Formula  Symmetry  System  Method  Remark  Result
Ni4Co  I4/m  (110) slab, thickness t = 7.8 Å  HISS  -  theoretical energy band gap 0.0 eV
Sn5Ba3  Cmcm  Ca_Ba (10-fold site), site fraction 1/12  DFT-r2SCAN  -  energy of substitution 0.8 eV
K2AgVSe4  Fddd  (100) surface, 5.9 Å film  DFT-HSE06  -  highest spin moment of any atom 2.151 μ_B
ZrS2  R-3m  sheet, thickness of 5 layers  HSE06+D3  -  mean nearest-neighbor separation 2.557 Å; geometric thickness (center to center of the outermost atoms) 27.30 Å; mean layer spacing 6.105 Å
Cr2Ag2O7  C2/m  Co_Ag, site fraction 1/6  r2SCAN+rVV10  -  theoretical largest gap near EF 0.704 eV; theoretical energy gap between occupied and unoccupied states 0.000 eV
Pb3S2Te  C2/c  (010) slab, thickness t = 19.5 Å  DFT-r2SCAN  -  electron affinity (EA) 4.2 eV
InPd2Sb  P21/c  (100) slab, thickness t = 7.9 Å  DFT-HSE06  -  theoretical energy band gap 0.0 eV
SrSbAsO6  P312  (11-20) slab, thickness t = 5.1 Å  DFT-HSE06  -  mean nearest-neighbor separation 1.850 Å; separation of the film's two opposite outermost atomic planes 4.457 Å; shortest interatomic distance 1.646 Å
rock salt SnSe  -  Cr_Sn, site fraction 1/16  DFT-r2SCAN  -  energy of substitution 0.2 eV
Mg5CaAs4  P-3m1  In_Mg (site 1 of 3), site fraction 1/35  DFT-r2SCAN  -  total spin moment ms of the cell 0.995 μ_B; highest spin moment of any atom 0.260 μ_B
Sn2AuNi  Pmmn  (100) slab, thickness t = 5.8 Å  DFT-HSE06  doubtful  near-Fermi-level density of states (DOS, window half-width ≈ 0.2 eV) 0.459 states/eV per atom
Co6Ti7  R-3m  (10-11) slab, thickness t = 8.3 Å  vdW-DF-C09  doubtful: it includes the strain energy of another functional's geometry  E_surf 3.2 J/m^2